Simulation summary

Compound	Space group	Case	Method	Remark	Result	experiment
CdZn₃STe₃	Pm	neutral V_Cd (next to 1 S and 3 Te), 32-atom cell, from the pure elements	r²SCAN	-	defect formation energy 2.62 eV	-
InCu₃O₂	Cmce	(110) surface, 9.2 Å film	vdW-DF-cx	-	ionization potential 4.64 eV	-
LaYPdCu	F-43m	-	r2SCAN+SOC	-	density of states within about 0.2 eV of the Fermi level 0.728 states/eV per atom	-
SrCaO₄	C2/m	(010) surface, 9.5 Å film	HSE06	-	mean distance to the nearest neighbour 1.787 Å; distance between the film's outermost nuclei 7.211 Å; shortest distance between two atoms 1.466 Å	-
Zr₅TaSb₂	C2/c	neutral V_Ta, 32-atom cell	r2SCAN+SOC	-	density of states within about 0.4 eV of the Fermi level 0.887 states/eV per atom	-
Cd₃Hg₉S₁₀Se₂	Pm	-	PET-OMAD-S (machine-learned potential)	-	shear modulus (Hill average) 14.21 GPa; Young's modulus (Hill average) 39.37 GPa; highest zone-centre vibration of the computed cell 284.0 cm⁻¹; energy of mixing from Cd6S5Se and Hg6S5Se in the R3m structure 0.722 meV/atom; Poisson's ratio (Hill average) 0.385; longitudinal speed of sound in a polycrystal 3.283 km/s	-
Au₄Cu	I4/m	(100) surface, 9.6 Å film	HSE06	doubtful: it includes the strain energy of another functional's geometry	surface energy 1.16 J/m²	Cu0.2Au0.8 (alloy): mean surface energy 1.14 J/m² (1123 K)
YPd₆Bi	P4/mmm	-	PBEsol	-	volume 16.7 Å³ per atom	-
BaIr	Pnma	-	LAK	-	density of states within about 0.4 eV of the Fermi level 0.526 states/eV per atom	-
Nb14PtSn	Cmmm	-	HSEsol	-	density of states within about 0.4 eV of the Fermi level 0.801 states/eV per atom	-
La₄Te₇	Cmm2	neutral V_Te (5-fold site), 33-atom cell, La-rich	PBEsol	doubtful: it relaxed to a cell whose proportions differ from the given one's by over 8%	defect formation energy 1.14 eV	-
Cu₂Cr₃SbS₈	R-3m	-	HISS	-	largest spin moment on one atom 2.915 μB	-